Simulation summary

When H₃PO₄-induced splitting of Si(OSiH₃)(OH)₂-OSiH₃ (SiO₂ model cluster) at its Si–O bond under aqueous conditions (no further explicit waters, etchant at 1 mol/L, associative path) is calculated with PBE0-D3(BJ)/SMD//B3LYP-D4 (remark: this method missed its lab check), the ΔG_RC relative to isolated reactants (T = 25 °C) is 11.0 kJ mol⁻¹, the ΔG‡(TS1) vs. separated reactants (Si–O formation + H transfer, 25 °C) is 75.0 kJ mol⁻¹, the G_rel of the intermediate (adduct, 25 °C, separated reactants as reference) is 64.1 kJ mol⁻¹ and the Gibbs free energy of the product complex relative to the separated reactants at 25 °C is 20.2 kJ mol⁻¹. We ran DLPNO-CCSD(T)/CBS//B3LYP-D4 plus ωB97M-V/SMD solvation on the aqueous oxidation of the Si-H bond of Si(SiH3)3-H (a cluster model of silicon) by H2O2 (3 further explicit waters, etchant at 1 mol/L, one-step oxidation) (remark: this method missed its lab check) and found that its ΔG_RC relative to isolated reactants (T = 25 °C) is 32.9 kJ mol⁻¹, its transition-state free energy relative to infinitely separated reactants at 25 °C (Si–O and H–O bonds form as Si–H and O–O bonds break) is 151.6 kJ mol⁻¹ and its Gibbs free energy of the product complex relative to the separated reactants at 25 °C is -382.5 kJ mol⁻¹. We ran ωB97M-V/C-PCM//B3LYP-D4 on the breaking of the Si-C bond in a cluster model of SiC or SiCO, Si(OH)₃-CH₂Si(OH)₃, through acid hydrolysis with H₃O⁺ in water (3 further explicit waters, etchant at 1 mol/L, dissociative path) (remark: this method missed its lab check; probably too high, as the hydronium must stay beside the bond) and found that its ΔG_RC relative to isolated reactants (T = 25 °C) is 32.5 kJ mol⁻¹, its Gibbs energy at 25 °C of the hydrogen-transfer transition state TS1 with respect to the infinitely separated reactants is 166.7 kJ mol⁻¹, its Gibbs free energy change from the isolated reactants to the first intermediate, in which the bond remains intact, at 25 °C is 135.2 kJ mol⁻¹, its ΔG(isolated reactants → transition state 2) for Si–C cleavage accompanied by H transfer at 25 °C is 152.0 kJ mol⁻¹, its ΔG(INT2) vs. separated reactants (bond broken, site left vacant, 25 °C) is 133.3 kJ mol⁻¹ and its Gibbs free energy of the product complex relative to the separated reactants at 25 °C is -50.1 kJ mol⁻¹. When the aqueous cleavage of the Si-B bond of SiH2(OH)-BH3⁻ (a cluster model of boron-doped silicon) by F⁻ with NH4⁺ (3 further explicit waters, etchant at 1 mol/L, its parts already together, direct path with no adduct) is calculated with ωB97M-V/C-PCM//B3LYP-D4 (remark: this method missed its lab check), the ΔG_RC relative to isolated reactants (T = 25 °C) is 18.3 kJ mol⁻¹, the ΔG(TS1) relative to reactants at infinite separation, 2 H transfers, 25 °C is 117.7 kJ mol⁻¹, the Gibbs free energy change from the isolated reactants to the first intermediate, in which the bond remains intact, at 25 °C is 53.0 kJ mol⁻¹, the ΔG(separated reactants → TS2) at 25 °C with 2 H transfers in TS2 is 70.1 kJ mol⁻¹, the relative Gibbs free energy of intermediate 2 vs. separated reactants, target bond still intact, at 25 °C is 51.3 kJ mol⁻¹ and the Gibbs energy of the third transition state relative to the separated reactants (Si-F forms and Si-B breaks, 25 °C) is 63.2 kJ/mol. We ran LC-ωPBE-D3(BJ)/SMD//B3LYP-D4 on Ta–O bond cleavage in TaO(OH)₂-OTaO(OH)₂ (Ta₂O₅ cluster model) by HF₂⁻ and NH₄⁺ in aqueous solution (3 further explicit waters, etchant at 1 mol/L, its parts already together, a path on which the metal first binds the new group) (remark: this method missed its lab check; includes the metal's uptake of water; the metal may hold too few waters; forms with a further bridge, which can be much lower, were left out) and found that its ΔG_RC relative to isolated reactants (T = 25 °C) is -75.1 kJ mol⁻¹, its G(first intermediate) − G(separated reactants) at 25 °C (intermediate with the bond intact and a new non-water group on the metal) is -136.3 kJ mol⁻¹, its ΔG(separated reactants → TS3) at 25 °C with 2 H transfers in TS3 is -112.7 kJ mol⁻¹, its G(INT3) − G(separated reactants) at 25 °C with the bond intact and a new non-water group bound to the metal is -146.1 kJ mol⁻¹ and its Gibbs free energy of the product complex relative to the separated reactants at 25 °C is -135.4 kJ mol⁻¹. We ran ωB97M-V/C-PCM//B3LYP-D4 on the aqueous cleavage of the Si-Ge bond of Si(GeH3)2(OH)-GeH3 (a cluster model of SiGe) by OH⁻ with N(CH3)4⁺ (3 further explicit waters, etchant at 1 mol/L, its parts already together, associative path) (remark: this method missed its lab check) and found that its ΔG_RC relative to isolated reactants (T = 25 °C) is -24.5 kJ mol⁻¹, its Gibbs free energy of the first transition state (Si-O bond formation) relative to the separated reactants at 25 °C is 20.0 kJ mol⁻¹, its Gibbs free energy of the first intermediate (adduct) relative to the separated reactants at 25 °C is -16.0 kJ mol⁻¹, its G_rel of intermediate 2 after bond scission and attachment of a new group to the center (25 °C, reference: separated reactants) is -44.4 kJ mol⁻¹, its Gibbs free energy change at 25 °C from the isolated reactants to the third transition state (transfer of hydrogen) is -27.2 kJ mol⁻¹ and its Gibbs free energy of the product complex relative to the separated reactants at 25 °C is -101.3 kJ mol⁻¹. We ran ωB97M-V/C-PCM//B3LYP-D4 on the aqueous AlF₂(H₂O)-OAl(OH)₂(H₂O) + F⁻ reaction (Al–O cleavage, Al₂O₃ cluster model) (3 further explicit waters, etchant at 1 mol/L, a path on which the metal first binds the new group) (remark: this method missed its lab check; includes the metal's uptake of water; the metal may hold too few waters; forms with a further bridge, which can be much lower, were left out) and found that its ΔG_RC relative to isolated reactants (T = 25 °C) is -48.7 kJ mol⁻¹ and its Gibbs free energy of the product complex relative to the separated reactants at 25 °C is -61.8 kJ mol⁻¹. When OH⁻-induced splitting of Ge(SiH₃)(OH)F-SiH₃ (SiGe model cluster) at its Ge–Si bond under aqueous conditions (3 further explicit waters, etchant at 1 mol/L, associative path) is calculated with ωB97M-V/SMD//B3LYP-D4 (remark: this method missed its lab check), the ΔG_RC relative to isolated reactants (T = 25 °C) is -0.5 kJ mol⁻¹, the ΔG‡(TS1) vs. separated reactants (Ge–O formation + H transfer, 25 °C) is 14.6 kJ mol⁻¹, the Gibbs free energy of the first intermediate (adduct) relative to the separated reactants at 25 °C is -16.9 kJ mol⁻¹, the Gibbs energy of the Ge–Si cleavage transition state (TS2) at 25 °C measured from the reactants at infinite separation is 69.0 kJ mol⁻¹, the G_rel of intermediate 2 after bond scission and attachment of a new group to the center (25 °C, reference: separated reactants) is 64.0 kJ mol⁻¹ and the Gibbs free energy change at 25 °C from the isolated reactants to the third transition state (transfer of hydrogen) is 71.8 kJ mol⁻¹. When the Mo-N bond-breaking reaction in wet etching of an oxidized molybdenum nitride surface (modeled as the cluster MoO₂(OH)-NHMoO₂OH) by aqueous OH⁻ (3 further explicit waters, etchant at 1 mol/L, hydrolysis) is calculated with ωB97M-V/C-PCM//B3LYP-D4 (remark: this method missed its lab check; includes the metal's uptake of water; the metal may hold too few waters; forms with a further bridge, which can be much lower, were left out), the ΔG_RC relative to isolated reactants (T = 25 °C) is -103.1 kJ mol⁻¹, the ΔG(separated reactants → TS) at 25 °C for Mo–N rupture is -108.4 kJ mol⁻¹ and the Gibbs free energy of the product complex relative to the separated reactants at 25 °C is -171.8 kJ mol⁻¹. We ran ωB97M-V/SMD//B3LYP-D4 on the reaction of Si(OSiH₃)₂F–OSiH₃ (model compound for SiO₂) with H₃PO₄ and the H₃O⁺ ion that cleaves the Si–O linkage in water (3 further explicit waters, etchant at 1 mol/L, its parts already together, associative path) (remark: this method missed its lab check) and found that its ΔG_RC relative to isolated reactants (T = 25 °C) is 27.5 kJ mol⁻¹, its Gibbs free energy of the first transition state (Si-O bond formation) relative to the separated reactants at 25 °C is 60.1 kJ mol⁻¹, its Gibbs free energy of the first intermediate (adduct) relative to the separated reactants at 25 °C is 51.5 kJ mol⁻¹, its G_rel of the 2nd TS (H transfer, 25 °C, reference: reactants at infinite separation) is 63.3 kJ mol⁻¹ and its TS3 free energy vs. free reactants (Si-O bond rupture, 25 °C) is 69.0 kJ mol⁻¹. We ran PBE0-D3(BJ)/SMD//B3LYP-D4 on the oxidation by aqueous ClO⁻ of the Si-Si bond at a (100)-like SiH₂-Si edge site of the H-terminated Si10 cage model of silicon (3 further explicit waters, etchant at 1 mol/L, multistep oxidation) (remark: this method missed its lab check) and found that its ΔG_RC relative to isolated reactants (T = 25 °C) is 44.1 kJ mol⁻¹, its Gibbs free energy of the first transition state (Si-O bond formation) relative to the separated reactants at 25 °C is 47.7 kJ mol⁻¹, its G_rel of the intermediate (adduct, 25 °C, separated reactants as reference) is 39.5 kJ mol⁻¹, its Gibbs energy of the second transition state relative to the separated reactants (Si-O forms, Si-Si breaks and O-Cl breaks, 25 °C) is 52.8 kJ/mol and its Gibbs free energy of the product complex relative to the separated reactants at 25 °C is -390.5 kJ mol⁻¹. When the aqueous cleavage of the Si-C bond of Si(OH)F2-CH3 (a cluster model of a low-k organosilicate) by NH2O⁻ (3 further explicit waters, etchant at 1 mol/L, associative path) is calculated with DLPNO-CCSD(T)/CBS//B3LYP-D4 plus ωB97M-V/SMD solvation (remark: this method missed its lab check), the ΔG_RC relative to isolated reactants (T = 25 °C) is -28.7 kJ mol⁻¹, the Gibbs energy of the first transition state relative to the separated reactants (2 Si-O bonds form and H transfer, 25 °C) is 80.3 kJ/mol, the G_rel of the intermediate (adduct, 25 °C, separated reactants as reference) is 28.2 kJ mol⁻¹, the ΔG(isolated reactants → transition state 2) for Si–C cleavage accompanied by H transfer at 25 °C is 97.8 kJ mol⁻¹ and the Gibbs free energy of the product complex relative to the separated reactants at 25 °C is -128.8 kJ mol⁻¹. When the aqueous cleavage of the Si-O bond of Si(CH3)2(OH)-OSi(OH)3 (a cluster model of a low-k organosilicate) by H3PO4 with H3O⁺ (3 further explicit waters, etchant at 1 mol/L, its parts already together, associative path) is calculated with ωB97M-V/C-PCM//B3LYP-D4 (remark: this method missed its lab check), the ΔG_RC relative to isolated reactants (T = 25 °C) is 25.3 kJ mol⁻¹, the Gibbs free energy of the first transition state (Si-O bond formation) relative to the separated reactants at 25 °C is 54.1 kJ mol⁻¹, the G_rel of the intermediate (adduct, 25 °C, separated reactants as reference) is 39.1 kJ mol⁻¹, the ΔG‡ of TS2 (Si–O scission with 2 H transfers, 25 °C) measured from the separated reactants is 102.8 kJ mol⁻¹ and the Gibbs free energy of the product complex relative to the separated reactants at 25 °C is 28.4 kJ mol⁻¹. We ran ωB97M-V/SMD//B3LYP-D4 on the HF₂⁻-induced splitting of the Si–N bond of the water-solvated silicon nitride cluster Si(OH)₃-NHSiH₃ (6 further explicit waters, etchant at 1 mol/L, associative path) (remark: this method missed its lab check) and found that its ΔG_RC relative to isolated reactants (T = 25 °C) is 18.3 kJ mol⁻¹, its Gibbs free energy of the first transition state (Si-F bond formation) relative to the separated reactants at 25 °C is 54.4 kJ mol⁻¹, its G_rel of the intermediate (adduct, 25 °C, separated reactants as reference) is 1.6 kJ mol⁻¹, its Gibbs energy of the Si–N cleavage transition state (TS2) at 25 °C measured from the reactants at infinite separation is 3.3 kJ mol⁻¹ and its Gibbs free energy of the product complex relative to the separated reactants at 25 °C is -23.7 kJ mol⁻¹. We ran ωB97M-V/SMD//B3LYP-D4 on the aqueous cleavage of the Si-O bond of Si(SiH3)3-OH (a cluster model of silicon) by OH⁻ (3 further explicit waters, etchant at 1 mol/L, associative path) (remark: this method missed its lab check) and found that its ΔG_RC relative to isolated reactants (T = 25 °C) is -18.0 kJ mol⁻¹, its ΔG‡(TS1) vs. separated reactants (Si–O formation + H transfer, 25 °C) is 32.3 kJ mol⁻¹, its G_rel of the intermediate (adduct, 25 °C, separated reactants as reference) is 10.9 kJ mol⁻¹, its Gibbs energy of the Si–O cleavage transition state (TS2) at 25 °C measured from the reactants at infinite separation is 34.4 kJ mol⁻¹ and its Gibbs free energy of the product complex relative to the separated reactants at 25 °C is -14.6 kJ mol⁻¹. When the Si–H bond-breaking reaction of silicon with HF in aqueous media (cluster model: SiH(SiH₃)₂–H) (6 further explicit waters, etchant at 1 mol/L, associative path) is calculated with r2SCAN-D4/SMD//B3LYP-D4 (remark: this method missed its lab check), the ΔG_RC relative to isolated reactants (T = 25 °C) is 29.5 kJ mol⁻¹, the G(TS1) − ΣG(isolated reactants) at 25 °C (Si–F bond formation and 2 H transfers) is 77.0 kJ mol⁻¹, the G_rel of the intermediate (adduct, 25 °C, separated reactants as reference) is 69.4 kJ mol⁻¹, the relative Gibbs energy of TS2 (Si-H cleavage and H transfer, 25 °C, separated reactants = 0) is 72.2 kJ mol⁻¹ and the Gibbs free energy of the product complex relative to the separated reactants at 25 °C is -18.9 kJ mol⁻¹. We ran ωB97M-V/SMD//B3LYP-D4 on the aqueous cleavage of the Si-O bond of Si(OH)F2-OSiH3 (a cluster model of SiO2) by HF (1 further explicit water, etchant at 1 mol/L, associative path) (remark: this method missed its lab check) and found that its ΔG_RC relative to isolated reactants (T = 25 °C) is 21.5 kJ mol⁻¹, its ΔG‡(TS1) vs. separated reactants (Si–F formation + H transfer, 25 °C) is 39.8 kJ mol⁻¹, its Gibbs free energy of the first intermediate (adduct) relative to the separated reactants at 25 °C is 38.9 kJ mol⁻¹, its G_rel of the 2nd TS (H transfer, 25 °C, reference: reactants at infinite separation) is 42.1 kJ mol⁻¹, its Gibbs free energy of the second intermediate (adduct) relative to the separated reactants at 25 °C is 11.2 kJ mol⁻¹ and its ΔG(separated reactants → TS3) at 25 °C with 2 H transfers in TS3 is 50.4 kJ mol⁻¹. When the aqueous cleavage of the Sn-O bond of Sn(OH)3-OSi(OH)3 (a cluster model of a silicate of Sn) by F⁻ (3 further explicit waters, etchant at 1 mol/L, a path on which the metal first binds the new group) is calculated with PBE0-D3(BJ)/SMD//B3LYP-D4 (remark: this method missed its lab check; includes the metal's uptake of water; the metal may hold too few waters; forms with a further bridge, which can be much lower, were left out), the ΔG_RC relative to isolated reactants (T = 25 °C) is -47.5 kJ mol⁻¹. We ran PBE0-D3(BJ)/SMD//B3LYP-D4 on the oxidation of the Ge-Ge bond in the SiGe cluster model Ge(GeH₃)(SiH₃)(OH)-GeH₃ by aqueous H₂O₂ (3 further explicit waters, etchant at 1 mol/L, one-step oxidation) (remark: this method missed its lab check) and found that its ΔG_RC relative to isolated reactants (T = 25 °C) is 16.7 kJ mol⁻¹, its Gibbs energy of the transition state relative to the separated reactants (2 Ge-O bonds form, Ge-Ge breaks and O-O breaks, 25 °C) is 141.4 kJ mol⁻¹ and its Gibbs free energy of the product complex relative to the separated reactants at 25 °C is -335.8 kJ mol⁻¹. When the H₂F₃⁻-induced splitting of the Si–N bond of the water-solvated silicon nitride cluster Si(NHSiH₃)₂(NH₂)-NHSiH₃ (3 further explicit waters, etchant at 1 mol/L, associative path) is calculated with LC-ωPBE-D3(BJ)/SMD//B3LYP-D4 (remark: this method missed its lab check), the ΔG_RC relative to isolated reactants (T = 25 °C) is -6.7 kJ mol⁻¹, the Gibbs free energy of the first transition state (Si-F bond formation) relative to the separated reactants at 25 °C is 29.7 kJ mol⁻¹, the Gibbs free energy of the first intermediate (adduct) relative to the separated reactants at 25 °C is -37.3 kJ mol⁻¹, the ΔG(separated reactants → TS2) at 25 °C with 2 H transfers in TS2 is -6.1 kJ mol⁻¹, the Gibbs free energy of the second intermediate (adduct) relative to the separated reactants at 25 °C is -22.3 kJ mol⁻¹ and the Gibbs free energy of the third intermediate (adduct) relative to the separated reactants at 25 °C is -22.0 kJ mol⁻¹. We ran PBE0-D3(BJ)/SMD//B3LYP-D4 on the aqueous cleavage of the Si-H bond of SiH₃-H by HF₂⁻ with NH₄⁺ (3 further explicit waters, etchant at 1 mol/L, its parts already together, associative path) (remark: this method missed its lab check) and found that its ΔG_RC relative to isolated reactants (T = 25 °C) is 23.7 kJ mol⁻¹, its G(TS1) − ΣG(isolated reactants) at 25 °C (Si–F bond formation and 2 H transfers) is 68.0 kJ mol⁻¹, its G_rel of the intermediate (adduct, 25 °C, separated reactants as reference) is 61.4 kJ mol⁻¹, its relative Gibbs energy of TS2 (Si-H cleavage and H transfer, 25 °C, separated reactants = 0) is 67.0 kJ mol⁻¹ and its Gibbs free energy of the product complex relative to the separated reactants at 25 °C is -45.3 kJ mol⁻¹. When HF₂⁻-mediated Si–Si scission of SiH₃-SiH₃ (a cluster representing silicon) in aqueous medium (no further explicit waters, etchant at 1 mol/L, associative path) is calculated with DLPNO-CCSD(T)/CBS//B3LYP-D4 plus ωB97M-V/SMD solvation (remark: this method missed its lab check; with so few waters the separated reactants lie too high, so the etchant seems too reactive), the ΔG_RC relative to isolated reactants (T = 25 °C) is 26.1 kJ mol⁻¹, the Gibbs free energy of the first transition state (Si-F bond formation) relative to the separated reactants at 25 °C is 69.9 kJ mol⁻¹, the G_rel of the intermediate (adduct, 25 °C, separated reactants as reference) is 54.8 kJ mol⁻¹, the TS2 free energy referenced to the infinitely separated reactants (Si–Si bond rupture and H transfer, 25 °C) is 75.1 kJ mol⁻¹ and the Gibbs free energy of the product complex relative to the separated reactants at 25 °C is -87.8 kJ mol⁻¹. When HF-induced splitting of Cd(OH)(H₂O)₂-SH (CdS model cluster) at its Cd–S bond under aqueous conditions (3 further explicit waters, etchant at 1 mol/L, a path on which the metal first binds the new group) is calculated with PBE0-D3(BJ)/SMD//B3LYP-D4 (remark: this method missed its lab check; includes the metal's uptake of water; the metal may hold too few waters), the ΔG_RC relative to isolated reactants (T = 25 °C) is -31.9 kJ mol⁻¹, the Gibbs free energy of the first transition state (Cd-F bond formation) relative to the separated reactants at 25 °C is -22.4 kJ mol⁻¹, the G_rel of the intermediate after coordination of a new non-water ligand to the metal and before bond cleavage (25 °C, reference: separated reactants) is -41.0 kJ mol⁻¹, the Gibbs energy of the Cd–S cleavage transition state (TS2) at 25 °C measured from the reactants at infinite separation is 27.4 kJ mol⁻¹ and the Gibbs free energy of the product complex relative to the separated reactants at 25 °C is 22.6 kJ mol⁻¹. We ran PBE0-D3(BJ)/SMD//B3LYP-D4 on the water-only wet etch step on an oxidized Ti nitride surface (cluster TiF₃-NH₂, Ti-N bond hydrolyzed) (3 further explicit waters, in pure water, hydrolysis) (remark: this method missed its lab check; includes the metal's uptake of water; the metal may hold too few waters) and found that its ΔG_RC relative to isolated reactants (T = 25 °C) is -96.0 kJ mol⁻¹, its ΔG(separated reactants → TS) at 25 °C for Ti–N rupture is -50.2 kJ mol⁻¹ and its Gibbs free energy of the product complex relative to the separated reactants at 25 °C is -103.0 kJ mol⁻¹. We ran LC-ωPBE-D3(BJ)/SMD//B3LYP-D4 on the reaction of Al(OH)F(H₂O)–NHAl(OH)₂(H₂O) (model compound for AlN) with HF and the H₃O⁺ ion that cleaves the Al–N linkage in water (3 further explicit waters, etchant at 1 mol/L, its parts already together, a path on which the metal first binds the new group) (remark: this method missed its lab check; includes the metal's uptake of water; the metal may hold too few waters; forms with a further bridge, which can be much lower, were left out) and found that its ΔG_RC relative to isolated reactants (T = 25 °C) is -62.0 kJ mol⁻¹, its Gibbs free energy of the first transition state (Al-F bond formation) relative to the separated reactants at 25 °C is -51.5 kJ mol⁻¹, its G_rel of the intermediate after coordination of a new non-water ligand to the metal and before bond cleavage (25 °C, reference: separated reactants) is -79.0 kJ mol⁻¹, its Gibbs energy of the Al–N cleavage transition state (TS2) at 25 °C measured from the reactants at infinite separation is -22.8 kJ mol⁻¹ and its Gibbs free energy of the product complex relative to the separated reactants at 25 °C is -143.1 kJ mol⁻¹. We ran ωB97M-V/SMD//B3LYP-D4 on the aqueous cleavage of the Mo-O bond of MoO2(OH)-OMoO2OH (a cluster model of MoO3) by water (4 further explicit waters, in pure water, hydrolysis) (remark: this method missed its lab check; includes the metal's uptake of water; the metal may hold too few waters; forms with a further bridge, which can be much lower, were left out) and found that its ΔG_RC relative to isolated reactants (T = 25 °C) is -6.9 kJ mol⁻¹, its ΔG(separated reactants → TS) at 25 °C for Mo–O rupture is 22.8 kJ mol⁻¹ and its Gibbs free energy of the product complex relative to the separated reactants at 25 °C is 10.2 kJ mol⁻¹. We ran ωB97M-V/C-PCM//B3LYP-D4 on Si–Cl bond scission via acid hydrolysis with H₃O⁺(aq) in the post-halogen-etch silicon model cluster Si(SiH₃)₃–Cl (2 further explicit waters, etchant at 1 mol/L, associative path) (remark: this method missed its lab check; probably too high, as the hydronium must stay beside the bond) and found that its ΔG_RC relative to isolated reactants (T = 25 °C) is 38.9 kJ mol⁻¹, its G_rel of the intermediate (adduct, 25 °C, separated reactants as reference) is 83.9 kJ mol⁻¹ and its Gibbs free energy of the product complex relative to the separated reactants at 25 °C is 82.3 kJ mol⁻¹. We ran PBE0-D3(BJ)/SMD//B3LYP-D4 on silicon–hydrogen bond scission in SiH(OH)₂-H on reaction with HF₂⁻ under aqueous conditions (3 further explicit waters, etchant at 1 mol/L, associative path) (remark: this method missed its lab check) and found that its ΔG_RC relative to isolated reactants (T = 25 °C) is 4.4 kJ mol⁻¹, its Gibbs free energy of the first transition state (Si-F bond formation) relative to the separated reactants at 25 °C is 42.1 kJ mol⁻¹, its G_rel of the intermediate (adduct, 25 °C, separated reactants as reference) is 24.6 kJ mol⁻¹, its relative Gibbs energy of TS2 (Si-H cleavage and H transfer, 25 °C, separated reactants = 0) is 49.6 kJ mol⁻¹ and its Gibbs free energy of the product complex relative to the separated reactants at 25 °C is -81.8 kJ mol⁻¹. We ran ωB97M-V/SMD//B3LYP-D4 on HF₂⁻-induced splitting of Si(OH)₃-OSiH₃ (SiO₂ model cluster) at its Si–O bond under aqueous conditions (6 further explicit waters, etchant at 1 mol/L, associative path) (remark: this method missed its lab check) and found that its ΔG_RC relative to isolated reactants (T = 25 °C) is 10.8 kJ mol⁻¹, its Gibbs free energy of the first transition state (Si-F bond formation) relative to the separated reactants at 25 °C is 56.1 kJ mol⁻¹, its G_rel of the intermediate (adduct, 25 °C, separated reactants as reference) is 34.3 kJ mol⁻¹, its ΔG‡ of the second TS (Si–O scission with H transfer, 25 °C) measured from the separated reactants is 50.0 kJ mol⁻¹ and its Gibbs free energy of the product complex relative to the separated reactants at 25 °C is 15.8 kJ mol⁻¹. When the aqueous cleavage of the Ge-H bond of Ge(SiH3)3-H (a cluster model of SiGe) by HF2⁻ with NH4⁺ (3 further explicit waters, etchant at 1 mol/L, its parts already together, direct path with no adduct) is calculated with PBE0-D3(BJ)/SMD//B3LYP-D4 (remark: this method missed its lab check), the ΔG_RC relative to isolated reactants (T = 25 °C) is 24.7 kJ mol⁻¹, the Gibbs energy of the transition state relative to the separated reactants (2 Ge-F bonds form, Ge-H breaks and H transfer, 25 °C) is 136.7 kJ/mol and the Gibbs free energy of the product complex relative to the separated reactants at 25 °C is 37.5 kJ mol⁻¹. When aqueous-phase Si-H bond rupture in the silicon model Si(SiH₃)(OH)₂-H by H₃O⁺-driven acid hydrolysis (3 further explicit waters, etchant at 1 mol/L, direct path with no adduct) is calculated with LC-ωPBE-D3(BJ)/SMD//B3LYP-D4 (remark: this method missed its lab check; probably too high, as the hydronium must stay beside the bond), the ΔG_RC relative to isolated reactants (T = 25 °C) is 32.0 kJ mol⁻¹, the ΔG_TS relative to the free reactants at 25 °C (Si–O formed, Si–H broken, 2 H transferred) is 115.4 kJ mol⁻¹ and the Gibbs free energy of the product complex relative to the separated reactants at 25 °C is -38.8 kJ mol⁻¹. We ran LC-ωPBE-D3(BJ)/SMD//B3LYP-D4 on the aqueous cleavage of the Si-Cl bond of Si(SiH3)3-Cl (a cluster model of silicon after a halogen's etch) by OH⁻ (1 further explicit water, etchant at 1 mol/L, direct path with no adduct) (remark: this method missed its lab check; with so few waters the separated reactants lie too high, so the etchant seems too reactive) and found that its ΔG_RC relative to isolated reactants (T = 25 °C) is 31.9 kJ mol⁻¹ and its Gibbs free energy of the product complex relative to the separated reactants at 25 °C is -97.3 kJ mol⁻¹.